At the r2SCAN+rVV10 level, MoOCl4 adsorbed on amorphous Ta2O5 with 4.7 OH per nm² (1.27 nm² cell) (remark: not checked against measurements; includes a surface proton's move; one patch of a glass that a learned potential made; the slab has a lower form) shows a molecular adsorption energy (negative if bound) of -1.66 eV. At the DD-RSH-CAM level, substitutional C on the Sb site (C_Sb) in α-antimony telluride (remark: an unsure finite-size correction; spin-orbit coupling matters here, and is left out; a charge may not be stable; this method missed its lab check) shows a transition level above valence band (+1/0) of 0.01 eV, a transition level below conduction band (+1/0) of 0.27 eV, a transition level above valence band (0/-1) of 0.13 eV and a transition level below conduction band (0/-1) of 0.15 eV. According to rev-vdW-DF2//r2SCAN+rVV10, the reaction Si2H6 → SiH3* + SiH3* on unpassivated, adsorbate-free p(2x2) Si0.5Ge0.5(100) with buckled surface dimers (1.22 nm² supercell) (remark: r2SCAN+rVV10 missed its lab check on barriers; a lower path may exist; one random arrangement of the alloy) has an activation barrier (from the adsorbed state) of 0.76 eV and a transition-state energy (relative to the separated reactants) of 0.24 eV. At the ωB97M-V//ωB97X-D3(BJ) level, the gas-phase dissociative electron attachment e⁻ + Mo(allyl)(CO)2 → Mo(CO)2⁻ + allyl (remark: not checked against measurements; a ground state's spin is unsure) shows a thermochemical threshold energy at 0 K of 1.90 eV. At the r2SCAN+rVV10 level, PO(OMe)3 adsorbed on α-cristobalite SiO2(101) with 4.9 single silanols per nm² (not dissociated, surface concentration 0.61E14 cm-2) shows a net Bader charge on the adsorbate of 0.07 e and a vacuum level shift on adsorption of -0.54 eV. According to r²SCAN, the Σ67 (337)[1-10] symmetric tilt grain boundary in diamond-cubic C (remark: not checked against measurements; a lower structure may exist) has a work of separation of 6.59 J/m². At the rev-vdW-DF2 level, the decomposition step of surface-bound cyclic C(CH2CH3)CH2CH2CH2CH2 to cyclic C(CH2CH3)CH2CH2CH2CH plus adsorbed H on Ir(211) (remark: not checked against measurements) shows a reaction energy (each species adsorbed separately) of -1.03 eV. According to ωB97X-D3(BJ), gaseous SiF(NHMe) (name: fluoro(methylamido)silicon) has a zero-point energy of 1.578 eV, a lowest harmonic wavenumber of 145 cm-1 and a highest harmonic wavenumber of 3602 cm-1. According to LDA, B3-type GaN with Y at 41.7% cation-site occupancy (stress-free, Ga28Y20N48 SQS supercell, one configuration) (remark: not checked against measurements) has an energy relative to the wurtzite phase of 78.8 meV per formula unit. According to transition-state theory on HSE06-D3(BJ)//r2SCAN+rVV10, HfCl4 adsorbed on a full inhibitor layer of (dimethylamino)trimethylsilane (bound by SiMe3(NMe2) + H* → SiC3H9* + C2H7N; 2.7 per nm²), less one molecule per cell, on a-Al2O3 with an OH site density of 7.2 sites/nm² (1.11 nm² supercell) (remark: not checked against measurements; one patch of a glass that a learned potential made; the slab has a lower form; with estimated vibrations) has a Arrhenius activation energy of molecular desorption (250 °C) of 2.00 eV, a log10 of the rate constant of molecular desorption in s⁻¹ (150 °C) of -5.4, a log10 of the rate constant of molecular desorption in s⁻¹ (250 °C) of -0.9 and a log10 of the rate constant of molecular desorption in s⁻¹ (350 °C) of 2.2. According to optB88-vdW//rev-vdW-DF2, SiI3CH2CHCH2 adsorbed on Ni-terminated δ-Ni2Si(100) (axes b < a < c) (remark: the same calculation in rev-vdW-DF2 missed its lab check on binding energies; some starts fell apart, so it may be short-lived) has a harmonic free energy of adsorption at 10 Pa (200 °C) of -0.87 eV, a harmonic free energy of adsorption at 10 Pa (300 °C) of -0.55 eV and a harmonic free energy of adsorption at 10 Pa (400 °C) of -0.23 eV. At the HISS level, O at an interstitial site in amorphous In-Ga-Zn oxide (In:Ga:Zn = 1:3:2 at. ratio) (at a site where it rests at charge 0 as a peroxide ion, with O bonded to Ga at 1.87 Å, Zn at 2.07 Å, and O bonded to In at 2.19 Å, In at 2.25 Å, Fermi level at the conduction band minimum, against ½O2) (remark: a learned potential made the glass; not checked against measurements, and a related check on crystals missed; one site in one model) shows a formation energy (charge 0) of 0.89 eV and a formation energy (charge -2) of -2.24 eV. At the RPBE on rescaled rev-vdW-DF2 geometries level, magnesium incorporated at one Al lattice site 5.4 Å beneath the Al3Ti(110) surface (Al-terminated) (remark: the same calculation in rev-vdW-DF2 missed its lab check on pure metals) shows a substitution energy (Mg taken from solid Mg, Al returned to solid Al) of 1.09 eV. At the PBE0-D3(BJ)//ωB97X-D3(BJ) level, ion-pair dissociation of gaseous AlI into Al⁺ and I⁻ by electron impact (remark: not checked against measurements) shows a thermochemical threshold energy at 0 K of 6.79 eV. At the scalar-relativistic r2SCAN level, an isolated system of one neutral cobalt atom and one neutral gold atom (spin treatment: unrestricted, state: lowest found) shows a net number of unpaired spins (0.35 Å apart) of 0.00, a net number of unpaired spins (0.4 Å apart) of 0.00, a net number of unpaired spins (0.45 Å apart) of 0.00, a net number of unpaired spins (0.5 Å apart) of 0.00, a net number of unpaired spins (0.6 Å apart) of 0.00 and a net number of unpaired spins (0.7 Å apart) of 0.00. According to RPBE//rev-vdW-DF2, SiHCl3(a) → SiHCl2(a) + Cl(a) on the Mo(111) facet (remark: it probably has a faster way to split; the saddle is mainly another motion than the bond's breaking; the reactant is unbound in this method, so this means little) has an activation barrier from the adsorbed reactant of 0.30 eV. At the transition-state theory on RPBE//r2SCAN+rVV10 level, the etch step (*Si)(*SiH)2SiH + HBr(g) → (*SiH)2SiHBr + *SiH (HBr breaking the Si-Si back bond) on H-Si(110) surface with each top Si atom singly terminated (1.25 nm² surface cell) (remark: r2SCAN+rVV10 missed its lab check on barriers) shows a log10 of the rate of crossing the barrier in s⁻¹ (from the gas at 1 Torr, per free site, 25 °C) of -38.8, a log10 of the rate of crossing the barrier in s⁻¹ (from the gas at 1 Torr, per free site, 250 °C) of -20.8 and a log10 of the rate of crossing the barrier in s⁻¹ (from the gas at 1 Torr, per free site, 600 °C) of -11.1. According to r²SCAN, Ga,Ta-codoped polar orthorhombic Hf0.5Zr0.5O2 (Pca2₁) with 3.12% Ga and 3.12% Ta on the cation sites (stress-free, Hf15Zr15GaTaO64 SQS supercell, one configuration) (remark: not checked against measurements) has a Hill bulk modulus of 201 GPa and a Hill shear modulus of 107 GPa. According to LAK on r2SCAN geometries, an O atom (bonded to 4 In; 3.63 Å from the defect) at interstitial H (charge -1; as H on metal; nearest metals In at 2.0 Å, In at 2.0 Å, In at 2.7 Å, In at 3.1 Å and In at 3.2 Å) in In-Zn-O in the amorphous phase (In:Zn at. ratio 5:1) (remark: such values missed their lab check; a learned potential made the glass; usually not the lowest form at this charge; includes a lasting rearrangement of the glass) has a quadrupole coupling C_Q of ¹⁷O of -1.29 MHz. According to TASK, interstitial H near the interface of amorphous HfO2 on amorphous Al2O3 (1.9 Å into the amorphous Al2O3 from interface 2, bonded to 1 O at charge +1, bonded to 2 Hf at charge -1) (remark: one site in one model; a metastable level in HSE06; the H stays a proton, with its electrons on the stack's own atoms; its depth differs with its charge; the same calculation in HSE06 missed its lab check) has a transition level above valence band of amorphous HfO2 (0/-1) of 1.85 eV. At the ωB97X-D3(BJ) level, the transition state of the gas-phase reaction Si(CH3)3(NHSi(CH3)3) + SiH(OSiH3)3 → SiH(CH3)3 + Si(CH3)3(NHSi(OSiH3)3) (singlet path; second reactant: a molecular model of a hydride; surface modeled: silica) shows a magnitude of the imaginary frequency of 198 cm-1, a Si-Si distance (additional bond between the two reactants) of 2.89 Å, a Si-Si Mayer bond order (additional bond between the two reactants) of 0.14 and a total Hirshfeld charge on the first reactant's atoms of 0.13 e. At the r2SCAN-D4//PBE0-D3(BJ) level, the gas-phase reaction TiCl3(NEtMe) → TiCl2(NEtMe) + Cl shows a bond dissociation enthalpy at 298 K of 429.3 kJ/mol. At the r2SCAN+rVV10 level, layered hexagonal (held flat) Ga0.75Sc0.25N with B on 4.17% of the cation sites (stress-free, one quasi-random Ga34Sc12B2N48 cell) (remark: the same calculation in HSE06 missed its lab check) shows a calculated band gap (counting any defect levels) of 2.0 eV. According to RPBE//rev-vdW-DF2, the reaction cyclo[CH(SiI)CHCHCHCH]* → (Cp)* + SiI* on Si-terminated NbSi2(10-12) (remark: not checked against measurements; a pose with a barely broken bond is lower) has a reaction energy (each species adsorbed separately) of -0.54 eV.